r2SCAN+rVV10 gives the Re_6 cluster on the clean wurtzite ZnO(10-10) surface (putative global minimum, unreacted with the surface) (remark: this method missed its lab check; a larger cell may hold a lower, longer shape; rests on an intact structure that is metastable against reacting with the surface) a binding energy per atom against isolated adatoms (positive if bound) of 3.02 eV, an energy to detach one atom as an isolated adatom of 3.79 eV, an energy per atom relative to the bulk metal of 2.79 eV, a binding energy per atom against free atoms (positive if bound) of 5.17 eV, an energy to split into adsorbed clusters of 4 and 2 atoms of 4.01 eV and an energy to split into adsorbed clusters of 3 and 3 atoms of 5.45 eV.

rev-vdW-DF2 predicts that the InP(110)-supported Mn_2 cluster (bare support) (putative global minimum, unreacted with the surface) (remark: the same calculation in r2SCAN+rVV10 missed its lab check; an atom lies within the surface; the intact adatom is only metastable; a much lower form may have been missed; rests on an intact structure that is metastable against reacting with the surface; the heaped form may be barely stable, or a saddle) has a binding energy per atom against isolated adatoms (positive if bound) of 0.34 eV and an energy to detach one atom as an isolated adatom of 0.69 eV.

RPBE predicts that a 2-atom Nb cluster on bare TiN(111), ending in Ti (lowest form found, unreacted with the surface) (remark: the same calculation in r2SCAN+rVV10 missed its lab check; the program warned about an electronic state; the slab's magnetism may be an artefact) has a binding energy per atom against isolated adatoms (positive if bound) of 0.57 eV, an energy to detach one atom as an isolated adatom of 1.14 eV, an energy per atom relative to the bulk metal of 0.80 eV and a binding energy per atom against free atoms (positive if bound) of 5.58 eV.

r2SCAN+rVV10 gives Bi_6 cluster on β-Si3N4(10-10) with 4.5 NH2 and 4.5 NH groups per nm² (putative global minimum, unreacted with the surface) (remark: this method missed its lab check) a binding energy per atom against isolated adatoms (positive if bound) of 1.78 eV, an energy to detach one atom as an isolated adatom of 2.19 eV, a binding energy per atom against free atoms (positive if bound) of 2.10 eV, an energy to split into adsorbed clusters of 4 and 2 atoms of 0.93 eV and an energy to split into adsorbed clusters of 3 and 3 atoms of 1.54 eV.

rev-vdW-DF2 gives Co_5 on the (101) face of α-cristobalite SiO2, single silanol number 4.9 OH/nm² (putative global minimum, unreacted with the surface) (remark: the same calculation in r2SCAN+rVV10 missed its lab check; rests on an intact structure that is metastable against reacting with the surface) a binding energy per atom against isolated adatoms (positive if bound) of 2.04 eV, an energy per atom relative to the bulk metal of 2.48 eV, a binding energy per atom against free atoms (positive if bound) of 2.69 eV and an energy to split into adsorbed clusters of 3 and 2 atoms of 2.95 eV.

RPBE gives the RuO2(110)-supported Al_6 cluster (bare support) (putative global minimum, unreacted with the surface) (remark: the same calculation in r2SCAN+rVV10 missed its lab check; a larger cell may hold a lower, longer shape; rests on an intact structure that is metastable against reacting with the surface; the slab's magnetism may be an artefact) a binding energy per atom against isolated adatoms (positive if bound) of 0.06 eV, an energy to detach one atom as an isolated adatom of -0.32 eV, an energy per atom relative to the bulk metal of -0.82 eV, a binding energy per atom against free atoms (positive if bound) of 3.97 eV, an energy to split into adsorbed clusters of 4 and 2 atoms of -0.62 eV and an energy to split into adsorbed clusters of 3 and 3 atoms of 0.37 eV.

rev-vdW-DF2 predicts that a 4-atom Ru cluster on bare GaN(10-10) (lowest form found, unreacted with the surface) (remark: the same calculation in r2SCAN+rVV10 missed its lab check; the intact adatom is only metastable; a larger cell may hold a lower, longer shape) has a binding energy per atom against isolated adatoms (positive if bound) of 1.60 eV and an energy to detach one atom as an isolated adatom of 2.94 eV.

DFT (PBEsol) predicts that a 2-atom Nb cluster on W(110), with half a layer of O in threefold hollows (2×1) (lowest form found, including any reaction with the surface) (remark: the same calculation in r2SCAN+rVV10 missed its lab check; it reacts with the surface, and a lower structure may well be missing) has a binding energy per atom against isolated adatoms (positive if bound) of 0.96 eV and an energy per atom relative to the bulk metal of 0.27 eV.

rev-vdW-DF2 gives the GaAs(110)-supported Nb_2 cluster (bare support) (putative global minimum, unreacted with the surface) (remark: the same calculation in r2SCAN+rVV10 missed its lab check; an atom lies within the surface; rests on an intact structure that is metastable against reacting with the surface) a binding energy per atom against isolated adatoms (positive if bound) of 0.53 eV, an energy to detach one atom as an isolated adatom of 1.06 eV and an energy per atom relative to the bulk metal of 1.86 eV.

r2SCAN+rVV10 predicts that the RuAl(110)-supported Re_3 cluster (bare support) (putative global minimum, unreacted with the surface) (remark: this method missed its lab check; the program warned about an electronic state; the slab's magnetism may be an artefact) has a binding energy per atom against isolated adatoms (positive if bound) of 0.45 eV, an energy to detach one atom as an isolated adatom of 0.62 eV, an energy per atom relative to the bulk metal of 1.88 eV and a binding energy per atom against free atoms (positive if bound) of 6.08 eV.

RPBE predicts that Bi6 cluster on Al(111) (putative global minimum, unreacted with the surface) (remark: the same calculation in r2SCAN+rVV10 missed its lab check) has a binding energy per atom against isolated adatoms (positive if bound) of -0.18 eV, an energy to detach one atom as an isolated adatom of -0.33 eV, a binding energy per atom against free atoms (positive if bound) of 2.34 eV, an energy to split into adsorbed clusters of 4 and 2 atoms of -0.20 eV and an energy to split into adsorbed clusters of 3 and 3 atoms of -0.26 eV.

rev-vdW-DF2 predicts that Re_3 on Si(111):CH3, one CH3 per outermost Si atom (putative global minimum, unreacted with the surface) (remark: the same calculation in r2SCAN+rVV10 missed its lab check; rests on an intact structure that is metastable against reacting with the surface) has a binding energy per atom against isolated adatoms (positive if bound) of 2.82 eV, an energy to detach one atom as an isolated adatom of 4.36 eV, an energy per atom relative to the bulk metal of 5.12 eV and a binding energy per atom against free atoms (positive if bound) of 2.96 eV.

DFT (PBEsol) gives the clean distorted cubic TaN(100) surface with an adsorbed Ti_2 cluster (putative global minimum, unreacted with the surface) (remark: the same calculation in r2SCAN+rVV10 missed its lab check; the intact adatom is only metastable; rests on an intact structure that is metastable against reacting with the surface; a soft, vacancy-free slab, unlike the real crystal) a binding energy per atom against isolated adatoms (positive if bound) of 0.63 eV and an energy to detach one atom as an isolated adatom of 1.25 eV.

HSE06+D3(BJ)//r2SCAN+rVV10 gives an adsorbed Sb4 cluster on the basal plane of monolayer 1T-HfS2 (putative global minimum, unreacted with the surface) (remark: the same calculation in r2SCAN+rVV10 missed its lab check) a binding energy per atom against isolated adatoms (positive if bound) of 1.79 eV, a binding energy per atom against free atoms (positive if bound) of 2.53 eV and an energy to split into adsorbed clusters of 2 and 2 atoms of 3.22 eV.

RPBE predicts that the NiAl(110)-supported W_5 cluster (bare support) (putative global minimum, unreacted with the surface) (remark: the same calculation in r2SCAN+rVV10 missed its lab check; rests on an intact structure that is metastable against reacting with the surface) has a binding energy per atom against isolated adatoms (positive if bound) of 1.82 eV, an energy to detach one atom as an isolated adatom of 1.86 eV, an energy per atom relative to the bulk metal of 2.11 eV, a binding energy per atom against free atoms (positive if bound) of 5.55 eV and an energy to split into adsorbed clusters of 3 and 2 atoms of 2.68 eV.

r2SCAN+rVV10 gives Sb_4 supported on hydroxylated α-Al2O3 (0001) with 15.3 bridging OH/nm² (putative global minimum, unreacted with the surface) (remark: this method missed its lab check) a binding energy per atom against isolated adatoms (positive if bound) of 1.98 eV, an energy to detach one atom as an isolated adatom of 3.09 eV, a binding energy per atom against free atoms (positive if bound) of 2.43 eV and an energy to split into adsorbed clusters of 2 and 2 atoms of 2.87 eV.

HSE06+D3(BJ)//r2SCAN+rVV10 predicts that a supported Fe_6 cluster on a single layer of MoTe2 (putative global minimum, unreacted with the surface) (remark: the same calculation in r2SCAN+rVV10 missed its lab check; an atom lies within the surface; includes the cost of raising sunken adatoms to the surface; a larger cell may hold a lower, longer shape; the flat form isn't level) has a binding energy per atom against isolated adatoms (positive if bound) of -0.62 eV.

rev-vdW-DF2 gives a cluster of 6 platinum atoms on hydroxylated monoclinic HfO2(-111) with terminal and bridging OH densities of 2.3 and 2.3 per nm² (putative global minimum, unreacted with the surface) (remark: the same calculation in r2SCAN+rVV10 missed its lab check; rests on an intact structure that is metastable against reacting with the surface) a binding energy per atom against isolated adatoms (positive if bound) of 0.48 eV, an energy to detach one atom as an isolated adatom of 0.68 eV, an energy per atom relative to the bulk metal of 1.67 eV, an energy to split into adsorbed clusters of 4 and 2 atoms of 2.07 eV and an energy to split into adsorbed clusters of 3 and 3 atoms of 1.63 eV.

rev-vdW-DF2 gives a 6-atom Mo cluster on the bare m-ZrO2(-111) surface (putative global minimum, unreacted with the surface) (remark: the same calculation in r2SCAN+rVV10 missed its lab check; rests on an intact structure that is metastable against reacting with the surface) a binding energy per atom against isolated adatoms (positive if bound) of 2.69 eV and an energy to detach one atom as an isolated adatom of 3.53 eV.

r2SCAN+rVV10 gives the TaC(100)-supported In_6 cluster (bare support) (putative global minimum, unreacted with the surface) (remark: this method missed its lab check; a larger cell may hold a lower, longer shape) a binding energy per atom against isolated adatoms (positive if bound) of 0.34 eV, an energy to detach one atom as an isolated adatom of 0.35 eV, a binding energy per atom against free atoms (positive if bound) of 2.81 eV, an energy to split into adsorbed clusters of 4 and 2 atoms of 0.03 eV and an energy to split into adsorbed clusters of 3 and 3 atoms of 0.29 eV.

r2SCAN+rVV10 predicts that Bi4 cluster on Co(0001) (putative global minimum, unreacted with the surface) (remark: this method missed its lab check; a larger cell may hold a lower, longer shape) has a binding energy per atom against isolated adatoms (positive if bound) of 0.08 eV and an energy to detach one atom as an isolated adatom of 0.14 eV.

rev-vdW-DF2 gives a cluster of 6 Al atoms on the clean rutile TiO2(110) surface (putative global minimum, unreacted with the surface) (remark: the same calculation in r2SCAN+rVV10 missed its lab check; an atom lies within the surface; a much lower form counts as reacted only by a slightly stretched bond; includes the cost of raising sunken adatoms to the surface; the intact adatom is only metastable; rests on an intact structure that is metastable against reacting with the surface; the program warned about an electronic state; depends on the slab's thickness) a binding energy per atom against isolated adatoms (positive if bound) of -1.10 eV.

r2SCAN+rVV10 predicts that the TiC(100)-supported Mn_4 cluster (bare support) (putative global minimum, unreacted with the surface) (remark: this method missed its lab check) has a binding energy per atom against isolated adatoms (positive if bound) of 0.80 eV, an energy to detach one atom as an isolated adatom of 1.19 eV, a binding energy per atom against free atoms (positive if bound) of 2.77 eV and an energy to split into adsorbed clusters of 2 and 2 atoms of 1.19 eV.

DFT (PBEsol) gives Pd4 cluster on Rh(111) (putative global minimum, unreacted with the surface) (remark: the same calculation in r2SCAN+rVV10 missed its lab check; a larger cell may hold a lower, longer shape) a binding energy per atom against isolated adatoms (positive if bound) of 0.35 eV, an energy to detach one atom as an isolated adatom of 0.56 eV, an energy per atom relative to the bulk metal of 0.37 eV, a binding energy per atom against free atoms (positive if bound) of 4.07 eV and an energy to split into adsorbed clusters of 2 and 2 atoms of 0.79 eV.

r2SCAN+rVV10 gives a 6-atom Sn cluster on 4H-SiC(0001), with one H on each top Si atom (lowest form found, unreacted with the surface) (remark: this method missed its lab check) a binding energy per atom against isolated adatoms (positive if bound) of 2.24 eV, an energy to detach one atom as an isolated adatom of 3.12 eV, a binding energy per atom against free atoms (positive if bound) of 2.75 eV, an energy to split into adsorbed clusters of 4 and 2 atoms of 4.00 eV and an energy to split into adsorbed clusters of 3 and 3 atoms of 4.58 eV.

DFT (PBEsol) predicts that a 2-atom Mg cluster on Mo(110), with half a layer of O in threefold hollows (2×1) (lowest form found, including any reaction with the surface) (remark: the same calculation in r2SCAN+rVV10 missed its lab check; it reacts with the surface, and a lower structure may well be missing) has a binding energy per atom against isolated adatoms (positive if bound) of 0.11 eV, an energy per atom relative to the bulk metal of -0.35 eV and a binding energy per atom against free atoms (positive if bound) of 2.07 eV.

DFT (PBEsol) gives 2-atom Re cluster on a free-standing MoS2 monolayer with 1/16 of the top-layer S atoms removed (putative global minimum, unreacted with the surface) (remark: the same calculation in r2SCAN+rVV10 missed its lab check; each separated part has a vacancy of its own; rests on an intact structure that is metastable against reacting with the surface; the flat form isn't level) a binding energy per atom against isolated adatoms (positive if bound) of 0.33 eV and an energy to detach one atom as an isolated adatom of 0.67 eV.

rev-vdW-DF2 gives a supported Nb_6 cluster on a single layer of MoSe2 (putative global minimum, unreacted with the surface) (remark: the same calculation in r2SCAN+rVV10 missed its lab check) a binding energy per atom against isolated adatoms (positive if bound) of 2.63 eV, an energy to detach one atom as an isolated adatom of 3.49 eV, an energy per atom relative to the bulk metal of 2.27 eV and an energy to split into adsorbed clusters of 3 and 3 atoms of 4.33 eV.

r2SCAN+rVV10 gives the IrO2(110)-supported Cu_6 cluster (bare support) (putative global minimum, unreacted with the surface) (remark: this method missed its lab check; may include a change of the surface itself; the thin slab distorts) a binding energy per atom against isolated adatoms (positive if bound) of 0.50 eV and an energy to detach one atom as an isolated adatom of 0.50 eV.

HSE06+D3(BJ)//r2SCAN+rVV10 gives an adsorbed Mg4 cluster on the basal plane of monolayer 1T-PtSe2 (putative global minimum, unreacted with the surface) (remark: the same calculation in r2SCAN+rVV10 missed its lab check; rests on an intact structure that is metastable against reacting with the surface; the program warned about an electronic state; the flat form isn't level) a binding energy per atom against isolated adatoms (positive if bound) of 0.29 eV, a binding energy per atom against free atoms (positive if bound) of 1.20 eV and an energy to split into adsorbed clusters of 2 and 2 atoms of 0.95 eV.

RPBE predicts that Ta_3 adsorbed on C54-phase TiSi2(001), clean surface (most stable isomer identified, with any surface reaction) (remark: the same calculation in r2SCAN+rVV10 missed its lab check; may include a change of the surface itself; it reacts with the surface, and a lower structure may well be missing; the thin slab distorts; the surface is metastable, as it has a lower form) has a binding energy per atom against isolated adatoms (positive if bound) of -0.64 eV, an energy per atom relative to the bulk metal of 0.05 eV and a binding energy per atom against free atoms (positive if bound) of 7.42 eV.

RPBE predicts that Nb2 cluster on Ag(111) (putative global minimum, unreacted with the surface) (remark: the same calculation in r2SCAN+rVV10 missed its lab check) has a binding energy per atom against isolated adatoms (positive if bound) of 1.60 eV, an energy to detach one atom as an isolated adatom of 3.20 eV, an energy per atom relative to the bulk metal of 2.64 eV and a binding energy per atom against free atoms (positive if bound) of 3.75 eV.